Formula; System; Functional; Remark; Result
α-cristobalite SiO2(101) with 4.9 single silanols per nm²; "C atom (in C10H18HfNO; bonded to 3 H and C; one of 2 alike) of the adsorbed product of the step O-Hf(C5H5)(NMe2)2* + iPrOH → O-Hf(C5H5)(NMe2)(OiPr)* + HNMe2 (earlier: HfCp(NMe2)3 binds at O-H and loses NMe2 as HNMe2), coverage 0.61 per nm²"; r2SCAN+rVV10; the product may have lower forms; "r(C-H) 1.09 Å; internuclear distance of the carbon-carbon bond 1.52 Å; height z (z = 0 at the top heavy atom of the adsorbate-free surface) 1.3 Å"
OH/H-terminated Si(100)-(2×1) (one of each per dimer, all OH on the same side of the dimer row); "C atom (in a molecule with no bond to the surface; bonded to 3 H and C) of intact adsorbed EtOH, adsorbate coverage of 0.85 per nm²"; r2SCAN+rVV10; -; "r(C-H) 1.09 Å; internuclear distance of the carbon-carbon bond 1.51 Å; height z (z = 0 at the top heavy atom of the adsorbate-free surface) 2.3 Å"
adsorbate-free Ir(111); "C atom (bonded to H and 2 C, and to Ir of the surface; C-C 1.44 to 1.45 Å, C-surface Ir 2.34 Å) of intact adsorbed CoCp2, adsorbate coverage of 0.98 per nm²"; r2SCAN+rVV10; partly dissociated, with a bond stretched by over 18%; "r(C-H) 1.08 Å; height z (z = 0 at the top heavy atom of the adsorbate-free surface) 2.5 Å"
bare Ru(0001); "C atom (bonded to 3 H and Si; one of 3 alike) of intact adsorbed trimethyl(pyrrolidino)silane, coverage 0.99 per nm²"; r2SCAN+rVV10; -; "r(C-H) 1.09 Å; r(C-Si) 1.88 Å; height z (z = 0 at the top heavy atom of the adsorbate-free surface) 5.2 Å"